compound, symmetry, system, theory, result
BaCaZr2O6, "R3, #146", -, r2SCAN, E_form -3.55 eV per atom
Fe2In2Th4AsPO10, "P4mm, #99", -, r2SCAN, max. atomic moment 2.55 Bohr magnetons; magnetisation μ_0M 0.00 T; magnitude of the spin polarisation of the Fermi-level density of states 0.00 %; energy by which FM order is favored over the best competing order -212 meV per magnetic atom
SrCoPd, "P21/m, #11", -, r2SCAN, crystal density 6.49 g/cm^3; E_compound − E_competing phases 42 meV per atom; atomization energy per atom 3.90 eV per atom; density of states at the Fermi energy 0.47 per eV per atom
FeO2, "Pbcn, #60", "double counting: fixed, bands: pbesol, kelvin: 600", PBEsol+DMFT at 600 K with a fixed double counting, "spectral weight on magnetic ions normalised to the total at the poorer edge of the DMFT energy gap, assigned 0 if there is no gap or a broad band sets it 0.00 %; mean persistent Fe moment (DMFT) 2.14 Bohr magnetons"